Within PBEsol (partly with r2SCAN force constants) + T-matrix and Boltzmann transport, the point defect Sn_P in cubic AlP (charge state -1, free-carrier scattering neglected, defect concentration 1 × 10²⁰ cm⁻³) (remark: the same calculation in r2SCAN missed its lab check on dopants that give free carriers; the defect's scattering is probably a little low) is found to have a lattice contribution to the thermal conductivity at 200 K of 50.5 W m⁻¹ K⁻¹, a lattice contribution to the thermal conductivity at 400 K of 28.5 W m⁻¹ K⁻¹ and a lattice contribution to the thermal conductivity at 600 K of 20.1 W m⁻¹ K⁻¹.
Si-doped polar orthorhombic (Pca2_1) HfO2 with Si on 3.12% of the cation sites and uncompensated vacancies on 3.12% of the O sites (cell relaxed to zero stress, single Hf31SiO62 SQS, lowest-energy polarization inversion path found with no imposed uniformity, 32 f.u.) was studied in r2SCAN+rVV10 (remark: not checked against measurements; the saddle is unconfirmed; a path that begins at a vacancy wasn't tried), where its energy barrier to polarisation reversal, ΔEb equals 47.2 meV per formula unit.
The point defect V_O in zircon (ZrSiO4) (charge -1, spin 1/2, about Cs symmetry, nucleus: Zr with 7 O at 2.21 to 2.37 Å, with the most spin) was studied in PBEsol on HSE06 geometries (remark: not checked against measurements), where its ⁹¹Zr nuclear quadrupole coupling constant (NQCC) equals 32.9 MHz.
protonation of adsorbed acac by NH3* to form Hacac* and NH2* on Rh(211) (Hacac: acetylacetone (enol), acac: acetylacetonate) was studied in harmonic transition-state theory on optB88-vdW//rev-vdW-DF2 (remark: the same calculation in rev-vdW-DF2 missed its lab check on barriers; a lower minimum lies just before the saddle), where its common logarithm of the rate constant of the forward reaction in s⁻¹ per site, at 200 °C and unit coverages equals 2.1, its common logarithm of the rate constant of the forward reaction in s⁻¹ per site, at 300 °C and unit coverages equals 3.7 and its common logarithm of the rate constant of the forward reaction in s⁻¹ per site, at 400 °C and unit coverages equals 4.8.
An O atom (bonded to 3 In and 1 Ga; to 2 In and 1 Ga without the defect; 3.95 Å from the defect) at an O vacancy holding one H (charge -1; as H on metal; the missing O was bonded to 2 In and 2 Zn; nearest metals Zn at 2.0 Å, In at 2.3 Å, In at 2.4 Å, Ga at 2.5 Å and Zn at 2.6 Å) in amorphous In-Ga-Zn-O (In:Ga:Zn = 3:1:1) was studied in LAK on r2SCAN geometries (remark: such values missed their lab check; a learned potential made the glass; it may ionize in a larger cell; metals trap two of the electrons, and in HSE06 such forms are almost never as stable as charge +1; the sign means little, as η is near 1), where its oxygen-17 quadrupolar coupling C_Q equals 3.33 MHz.
Within HSE06, oxygen vacancy in amorphous InGaZnO4 (cooling rate 3 K/ps) (mean over 6 sites with 1 In + 1 Ga + 2 Zn around the O site, Fermi level at the conduction band minimum, against ½O2) (remark: a learned potential made the glass; not checked against measurements; some of its traps are shallow in r2SCAN, and may ionise in a larger cell) is found to have a ΔEf (charge 0) of 3.59 eV.
Cu adatom on a free-standing InSe monolayer containing a single top-layer Se vacancy (deposited from above, final relaxed position, 63 atoms in the periodic sheet) was studied in r2SCAN+rVV10, where its ε_HOMO relative to E_vac on the atom's side equals -5.31 eV and its energy of the lowest unoccupied state referenced to the atom-side vacuum level equals -4.84 eV.
the gas-phase reaction WCl5 → WCl4 + Cl was studied in a collision-limit estimate on ωB97M-V//PBE0-D3(BJ) (remark: not checked against measurements; spin-orbit coupling is treated only roughly), where its common logarithm of an upper bound on the high-pressure-limit rate constant in s⁻¹ at 200 °C equals -11.3, its common logarithm of an upper bound on the high-pressure-limit rate constant in s⁻¹ at 300 °C equals -6.4 and its common logarithm of an upper bound on the high-pressure-limit rate constant in s⁻¹ at 400 °C equals -3.0.